Compound, Symmetry, Theory, Magnetic moment [μ_B/atom]
Rb6Fe2Ge5As7, Cm, r²SCAN, 0.00